First-principles data

| compound | symmetry | method | remark | formation energy [eV per atom] |
|---|---|---|---|---|
| Ga₂AlN₂Sb | #156 | r2SCAN | - | -0.50 |
| Sn₃STe₂ | #139 | PET-MAD-S 1.6 (machine-learned potential) | - | -0.28 |
| Cs₂BiSbO₄ | #5 | r2SCAN | doubtful: it includes the strain energy of another functional's geometry | -1.57 |
| zavaritskite (BiOF) | - | LDA | - | -1.87 |